First-principles data

## ordered Cs$_{0.5}$Rb$_{0.5}$K$_{0.25}$Na$_{0.75}$S (#42)
HSE results
remark: doubtful: it includes the strain energy of another functional's geometry
formation energy referenced to the P4mm phases of CsRbNa$_2$S$_2$ and CsRbK$_2$S$_2$: 14.59 meV/atom